DFT results

- an O vacancy with added F near the interface of SiO2 on 4H-SiC(11-20), 0.6 Å into the amorphous SiO2 from interface 1: HISS (remark: one site in one model; shallow levels aren't counted) stable charge state at the VBM of 4H-SiC 1 e, lowest-formation-energy charge state at the 4H-SiC conduction band minimum -1 e